DFT results

diamond cubic silicon, N substitutional, charge 0, C3v symmetry
functional: HSE06 at r2SCAN's lattice
N–Si separation averaged over 3 neighbours of the defect's nitrogen atom (64-site supercell, single-k-point sampling): 1.849 Å